Calculated properties

We ran G₀W₀@r2SCAN on LiGeS$_{2}$ (P$\bar{1}$, triclinic) (start: r²SCAN) and found that its smallest direct energy gap from single-shot GW with r²SCAN orbitals and eigenvalues is 3.63 eV and its difference between the direct and fundamental band gaps (G0W0 from r2SCAN) is 0.00 eV.